Ti3ZrBi2P2 (P-3m1, trigonal), ordered, space group P3m1, 4% unlike pairs by DFT-HSE06 (remark: doubtful: it includes the strain energy of another functional's geometry) → total energy with respect to the P3m1 configuration with 27% unlike-atom pairs 3.092 meV/atom